Formula & Space group & System & observed & Functional & Result \\
\hline
TlCrO3 & R3c & - & - & r²SCAN+U+rVV10 & formation energy from the elements -1.62 eV per atom \\
Cs$_3$Pb$_2$I$_2$Cl$_5$ & I4/mmm & - & - & r²SCAN+rVV10 & net magnetization 0.00 μ_B/atom \\
strontium gallium phosphide (SrGa$_2$P$_2$) & R$\bar{3}$m & - & - & GGA-PBE & formation energy from the elements -0.68 eV per atom \\
hafnium vanadium hydride (HfVH$_3$) & P4/nmm & element: H & - & PBEsol, harmonic & PBEsol rms displacement of H along one axis at 298 K 0.130 angstrom \\
SmSF & P4/nmm & - & density 6.49 g/cm³ (tetragonal PbFCl type, X-ray density) & r²SCAN & crystallographic density D$_x$ 6.47 g/cm^3; energy relative to competing phases -47 meV atom⁻¹ \\
sodium silver chloride (NaAgCl$_2$) & P4/mmm & - & - & HSE & calculated band gap 2.88 eV \\
TbAl$_4$ intermetallic & Imma & - & TbAl4 (phase not stated): density 4.661 g/cm³ (X-ray density) & r²SCAN & crystallographic density D$_x$ 4.70 g/cm^3; energy relative to competing phases 10 meV atom⁻¹; D(E$_F$) 0.23 per eV per atom \\
Na$_2$ZnSiSe$_4$ & I$\bar{4}$2m & - & - & r²SCAN & electron density-of-states effective mass 0.42 m_e; smallest principal value of the conduction-band effective mass tensor 0.38 m_e; electron effective mass in the heaviest direction 0.46 m_e; energy separation to the next conduction band at the CBM 1.83 eV; DOS effective mass m$_d$* for holes 1.40 m_e; smallest principal effective mass of holes 0.74 m_e \\
sodium iridium carbide (Na$_2$IrC) & P$\bar{3}$m1 & - & - & r²SCAN+rVV10 & formation energy from the elements 0.29 eV per atom \\
Ge$_4$HBr$_3$·2H$_2$O & P1 & - & - & r²SCAN+rVV10 & calculated band gap 0.87 eV \\
CuScTe2 & P21/m & - & - & HSE & formation energy from the elements -1.00 eV per atom \\
calcium gallium tin hydride (CaGaSnH) & P3m1 & - & - & r²SCAN+rVV10 & calculated smallest direct gap 1.27 eV \\
Zr$_2$SbP & P6$_3$/mmc & - & - & r²SCAN & phonon contribution to the resistivity at T = 300 K along the best-conducting axis 29.23 micro-ohm cm \\
yttrium iridium phosphide (YIrP) & I4$_1$md & - & - & anisotropic Eliashberg theory in PBEsol & superconducting transition temperature from anisotropic Eliashberg theory 5.1 K \\
sodium tin iodide (NaSnI$_3$) & Imm2 & - & - & r²SCAN with spin-orbit coupling & r2SCAN spin splitting at the valence band maximum 18 meV; conduction-band-edge spin splitting calculated with r²SCAN 0.000 meV; α$_R$ (CBM, r2SCAN) 0.03 eV Å; valley splitting at the valence band maximum (r2SCAN) 18 meV \\
Li3Al5 & Cmmm & - & - & r²SCAN & crystallographic density D$_x$ 2.01 g/cm^3; energy relative to competing phases 50 meV atom⁻¹; cohesive energy of the solid 2.93 eV per atom; D(E$_F$) 0.30 per eV per atom \\